{"compound": "Si(111) with one H on each top Si atom", "system": "etch step (*Si)Ge(OH)3 + HF(g) + H2O(g) → *SiH + GeF(OH)3(g) + H2O(g) (HF breaking the last Ge-Si back bond, with H2O as the proton's relay), 1.15 nm² cell", "method": "ωB97M-V//r2SCAN+rVV10 with a CCSD(T) cluster correction", "remark": "not checked against measurements", "co-adsorption energy of both molecules before reaction (negative if bound) [eV]": -1.02, "reaction energy (from the separated reactants to the separated products) [eV]": -0.03, "reaction energy (from the separated reactants to the adsorbed products, before desorption) [eV]": -0.74, "desorption energy of both gaseous products [eV]": 0.72}
{"compound": "amorphous SiO2 with 4.1 Si-CH3 per nm²", "system": "etch step (*O)3Si(CH3) + HF(g) + HF(g) → (*O)2SiF(CH3) + *OH + HF(g) (HF breaking the Si-O back bond, with a second HF as the proton's relay), at the Si that starts bonded to O at 1.61, O at 1.64, O at 1.66 and C at 1.84 Å, whose 1.66 Å bond breaks, 1.45 nm² cell", "method": "HSE06-D3(BJ)//r2SCAN+rVV10", "remark": "not checked against measurements; one patch of a glass that a learned potential made; one site of one small amorphous model", "co-adsorption energy of both molecules before reaction (negative if bound) [eV]": -0.87, "reaction energy (from the separated reactants to the separated products, at the best site found) [eV]": -1.81}